Computed values

## orthorhombic Li2Ag2SO (Immm)
revPBE+D3(BJ) results
remark: doubtful: it includes the strain energy of another functional's geometry
mixing energy relative to LiAgO and LiAgS in the I4/mmm structure: 3.357 meV/atom